First-principles data

r²SCAN run on amorphous W63Ti19Al18 (remark: a learned potential made the glass; some cells are partly ordered) finished: harmonic cV at 500 K = 0.187 J/(g K), harmonic cV at 600 K = 0.189 J/(g K)